At the HISS level, an O vacancy near the interface of SiO2 on Si3N4 (4.1 Å into the amorphous SiO2 from interface 2, at a site bonded to 2 Si) (remark: one site in one model; not converged with the cell's size; the same calculation in HSE06 missed its lab check) shows a (+2/+1) charge transition level above the a-Si$_3$N$_4$ VBM of 1.85 eV and a (+1/-1) charge transition level above the a-Si$_3$N$_4$ VBM of 2.45 eV.